| Compound | Case | Functional | Remark | Ground-state q$_{Bader}$(O) [e] | Bader charge on core-ionised O, counting the hole's positive charge [e] |
|---|---|---|---|---|---|
| bare monoclinic-phase HfO$_{2}$ ($\bar{1}$11) substrate | surface O atom (bonded to 2 Hf, and to Si of the adsorbate; 0.1 Å above the adsorbate-free surface's top heavy atom) beside reacted trisilylamine (split into SiH3 (on O) and H6NSi2 (on Hf)), coverage 0.76 per nm² | r²SCAN on r²SCAN+rVV10 geometries | other products may be lower | -1.51 | -0.89 |